Simulation summary

compound & symmetry & system & theory & theoretical minimum direct G0W0 band gap without excitonic effects [eV] \\
\hline
GaAl(H2S)BrCl5·H2O & P1 & gap: G0W0 & G0W0@r2SCAN & 7.49 \\
Al2Ca3GaGe3KO14 & Cm & gap: G0W0 & G0W0@r2SCAN & 6.15 \\
pyrochlore scandium digermanate & - & gap: G0W0 & G0W0@r2SCAN & 6.57 \\
CaCl6Cs2Ge & Fm-3m & gap: G0W0 & G0W0@r2SCAN & 6.02 \\